DFT results

1. tetragonal BaO₂ [I4/mmm, #139], at 7.5 GPa: PBEsol mh* (harmonic average over directions) 2.552 m0
2. w-AlN, +1% biaxial strain in the (10-10) plane, other dimensions held: PBE+D3(BJ) mh* (harmonic average over directions) 0.656 m0, elastic strain energy 2.975 meV per atom, average in-plane stress (σxx + σyy)/2 (tensile > 0) 4.502 GPa
3. B₂AsSb [R3m, #160]: PBEsol mh* (harmonic average over directions) 0.223 m0, isotropic shear modulus μ (Hill approximation) 101.4 GPa, isotropic Young's modulus in the Voigt–Reuss–Hill (VRH) scheme 236.7 GPa, elastic constant C11 260.9 GPa, elastic constant C12 50.36 GPa
4. ordered Mg₀.₅Hg₀.₅S [P4̄m2, #115]: PBEsol mh* (harmonic average over directions) 0.336 m0, isotropic shear modulus μ (Hill approximation) 16.44 GPa, isotropic Young's modulus in the Voigt–Reuss–Hill (VRH) scheme 45.09 GPa, elastic constant C11 89.51 GPa, elastic constant C12 38.75 GPa
5. zinc blende Si₀.₅Ge₀.₅ [F4̄3m, #216], -1% biaxial strain in the (001) plane: WC mh* (harmonic average over directions) 0.148 m0
6. fluorite CdF2 [Fm-3m]: PBEsol mh* (harmonic average over directions) 2.744 m0, isotropic shear modulus μ (Hill approximation) 31.68 GPa, isotropic Young's modulus in the Voigt–Reuss–Hill (VRH) scheme 86.68 GPa, elastic constant C11 181.8 GPa, elastic constant C12 73.52 GPa, elastic constant C44 21.78 GPa; vs experimental value: shear modulus 33 GPa, C11 186 GPa (fluorite, single crystal, 300 K, ultrasonic), C12 66.74 GPa (fluorite, single crystal, 300 K, ultrasonic), C44 22 GPa (fluorite, single crystal, 295 K)
7. AlB₂N₃ [I4̄m2, #119], -0.5% biaxial strain in the (100) plane: LDA (remark: doubtful) mh* (harmonic average over directions) 0.834 m0
8. α-KHF₂ [I4/mcm, #140]: r2SCAN (remark: doubtful) mh* (harmonic average over directions) 4.862 m0